Computed values

h-boron nitride (space group No. 194), nearest-neighbor Al_B–Be_B pair, at the measured lattice, charge 0, spin 1/2, about C1 symmetry, nucleus: N with 3 B at 1.43 to 1.47 Å, 2.46 Å from the atom with the most spin by HSE => ¹⁴N isotropic hyperfine coupling constant 2.86 MHz, ¹⁴N dipolar HFCC A_dip (A∥ = A_iso + 2A_dip) 1.54 MHz, quadrupolar coupling constant C_Q for nitrogen-14 0.49 MHz, quadrupolar asymmetry parameter η_Q 0.88, Voronoi atomic spin population ρ 0.025 electrons, N_s↑ − N_s↓ in the atom's PAW sphere 0.001 electrons
wurtzite AlN (space group P63mc), Zr on Al's site next to interstitial H, charge -1, spin 1/2, about Cs symmetry, nucleus: N with 4 Al at 1.83 to 1.92 Å, 3.63 Å from the atom with the most spin by PBEsol on HSE06 geometries => ¹⁴N isotropic hyperfine coupling constant 14.2 MHz, ¹⁴N dipolar HFCC A_dip (A∥ = A_iso + 2A_dip) 0.81 MHz, quadrupolar coupling constant C_Q for nitrogen-14 -0.75 MHz, Voronoi atomic spin population ρ 0.023 electrons